DFT results

r²SCAN predicts that BeAg₂TiS₄ in I4̄2m, No. 121 (uniaxial [100] strain of -3%) has an energy relative to the unstrained cell of 2.098 meV/atom and a uniaxial stress, positive in tension of -1.064 GPa. PET-OMAD-S (machine-learned potential) gives Li in Im-3m (+2.4% uniaxial strain along [001], other dimensions held) an energy relative to the unstrained cell of 0.487 meV/atom and a uniaxial stress, positive in tension of 0.305 GPa. GGA-PBEsol gives C54 RuAl₂ (-3% biaxial strain parallel to (001)) an energy relative to the unstrained cell of 32.06 meV/atom and a mean in-plane stress, positive in tension of -13.35 GPa. r²SCAN predicts that MgZrIrIn in F4̄3m, No. 216 (-1.5% biaxial strain parallel to (001)) has an energy relative to the unstrained cell of 2.779 meV/atom and a mean in-plane stress, positive in tension of -1.623 GPa. DFT-LDA gives CuGa₃As₂Te₂ in P4̄m2, No. 115 (+1% biaxial strain parallel to (110)) an energy relative to the unstrained cell of 1.287 meV/atom and a mean in-plane stress, positive in tension of 0.877 GPa. r²SCAN gives Cd₃Zn₃S₂Te₄ in P3m1, No. 156 (under +1.12% shear between [11̄00] and [0001]) an energy relative to the unstrained cell of 0.167 meV/atom and a shear stress of 0.168 GPa. PET-OMat-S (machine-learned potential) gives CaPdNiP₂ in I4̄m2, No. 119 ([001] axis strained by +3.6%, remaining dimensions unchanged) an energy relative to the unstrained cell of 11.73 meV/atom and a uniaxial stress, positive in tension of 6.367 GPa. HSE predicts that D019 WCo₃ (-2% biaxial strain parallel to (0001)) (remark: doubtful) has an energy relative to the unstrained cell of 19.62 meV/atom and a mean in-plane stress, positive in tension of -14.32 GPa. SevenNet-0 (machine-learned potential) gives ZnMoN₂ in P6₃/mmc, No. 194 (-0.5% biaxial strain parallel to (0001)) an energy relative to the unstrained cell of 0.784 meV/atom and a mean in-plane stress, positive in tension of -2.669 GPa. GGA-PBEsol predicts that Cs₂SrPb₂Se₄ in C2/m, No. 12 (-0.5% biaxial strain parallel to (001)) has an energy relative to the unstrained cell of 0.238 meV/atom and a mean in-plane stress, positive in tension of -0.218 GPa. GFN1-xTB (tight binding) gives Ga₃PAs₂ in I4̄m2, No. 119 (+2.4% biaxial strain parallel to (001)) an energy relative to the unstrained cell of 7.179 meV/atom and a mean in-plane stress, positive in tension of 1.983 GPa. SevenNet-l3i5 (machine-learned potential) predicts that SnGeSi in P3m1, No. 156 (-1% biaxial strain parallel to (0001)) has an energy relative to the unstrained cell of 1.631 meV/atom and a mean in-plane stress, positive in tension of -1.027 GPa. PET-MAD-S 1.6+D3(BJ) (machine-learned potential) gives cubic titanium(IV) sulfide in Fd3̄m, No. 227 (-2.25% equibiaxial strain in (110), other strain components zero) an energy relative to the unstrained cell of 8.736 meV/atom and a mean in-plane stress, positive in tension of -3.397 GPa. SCAN+rVV10 gives InGaAl2N4 in R3m (-3.6% biaxial strain in the (0001) plane, other dimensions held) an energy relative to the unstrained cell of 47.15 meV/atom and a mean in-plane stress, positive in tension of -18.72 GPa. rigid-ion Morse (force field) gives MgSiO3 post-perovskite in Cmcm (+2% uniaxial strain along [010], other dimensions held) an energy relative to the unstrained cell of 4.039 meV/atom and a uniaxial stress, positive in tension of 7.320 GPa. MACE-MPA-0 (machine-learned potential) gives RbLiCdO2 in C2/m (+1% biaxial strain in the (001) plane) an energy relative to the unstrained cell of 0.967 meV/atom and a mean in-plane stress, positive in tension of 0.892 GPa. r²SCAN gives CdIn₂GeSbAs₃ in Cm, No. 8 (uniaxial [010] strain of -0.75%) an energy relative to the unstrained cell of 0.356 meV/atom and a uniaxial stress, positive in tension of -0.533 GPa. GFN1-xTB (tight binding) gives C in Fd-3m (+2.4% uniaxial strain along [111]) an energy relative to the unstrained cell of 12.44 meV/atom and a uniaxial stress, positive in tension of 29.35 GPa. GGA-PBEsol predicts that SrAgSCl in P4/nmm, No. 129 (uniaxial [001] strain of +2.4%) has an energy relative to the unstrained cell of 1.727 meV/atom and a uniaxial stress, positive in tension of 1.069 GPa. GGA-PBEsol predicts that ZnTiO3 in P-1 (+2% biaxial strain in the (001) plane) has an energy relative to the unstrained cell of 4.186 meV/atom and a mean in-plane stress, positive in tension of 2.368 GPa. PET-MAD-S 1.6 (machine-learned potential) gives Zn₂Si in Fm3̄m, No. 225 (+2% equibiaxial strain in (001), other strain components zero) an energy relative to the unstrained cell of 6.200 meV/atom and a mean in-plane stress, positive in tension of 2.879 GPa. Stillinger-Weber (force field) gives Cd₃Zn₄Se₇ in R3m, No. 160 (+2% equibiaxial strain in (0001), other strain components zero) an energy relative to the unstrained cell of 9.542 meV/atom and a mean in-plane stress, positive in tension of 2.984 GPa. MACE-MPA-0 (machine-learned potential) gives LiAuH2 in R-3m (-3% uniaxial strain along [11-20], other dimensions held) an energy relative to the unstrained cell of 1.180 meV/atom and a uniaxial stress, positive in tension of -1.162 GPa. MACE-MPA-0 (machine-learned potential) predicts that MgScTiCSn in Pmmm, No. 47 (uniaxial [010] strain of +1.5%) has an energy relative to the unstrained cell of 1.464 meV/atom and a uniaxial stress, positive in tension of 1.793 GPa. GGA-PBEsol predicts that KTlI2 in R3m (+4.5% uniaxial strain along [11-20]) has an energy relative to the unstrained cell of 2.446 meV/atom and a uniaxial stress, positive in tension of 0.414 GPa. optPBE-vdW gives beta-mercuric sulfide in F4̄3m, No. 216 (+3% equibiaxial strain in (001), other strain components zero) an energy relative to the unstrained cell of 14.12 meV/atom and a mean in-plane stress, positive in tension of 2.650 GPa. PET-OMAD-S+D3(BJ) (machine-learned potential) gives gamma-InSe in R3m (+4.5% shear strain between [1-100] and [0001]) an energy relative to the unstrained cell of 2.849 meV/atom and a shear stress of 0.777 GPa. r2SCAN+D3(BJ) gives ordered In₀.₅Ga₀.₅S₀.₅Se₀.₅ in P6₃mc, No. 186 (under +2.25% shear between [11̄00] and [0001]) an energy relative to the unstrained cell of 0.344 meV/atom and a shear stress of 0.191 GPa. rMS-RPBEl predicts that Mg3BN3 in P4/mmm (+3% biaxial strain in the (001) plane, other dimensions held) has an energy relative to the unstrained cell of 15.11 meV/atom and a mean in-plane stress, positive in tension of 7.169 GPa. OFR2 gives ordered Ga₀.₂₅Al₀.₇₅N in C2/m, No. 12 (-3% equibiaxial strain in (001), other strain components zero) an energy relative to the unstrained cell of 35.06 meV/atom and a mean in-plane stress, positive in tension of -23.05 GPa. r²SCAN predicts that CsRbNaAlH₆ in F4̄3m, No. 216 (+1% biaxial strain parallel to (001)) has an energy relative to the unstrained cell of 0.410 meV/atom and a mean in-plane stress, positive in tension of 0.430 GPa. r²SCAN predicts that ordered BaGaTa₀.₅Nb₀.₅O₅ in P1̄, No. 2 (+2.4% equibiaxial strain in (001), other strain components zero) has an energy relative to the unstrained cell of 12.78 meV/atom and a mean in-plane stress, positive in tension of 5.854 GPa.